Computed values

When Pd2Al in Pnma is calculated with PET-OMATPES (a learned potential that was trained on r²SCAN), at its own relaxed structure and not DFT's, the volume is 14.4 Å³ per atom.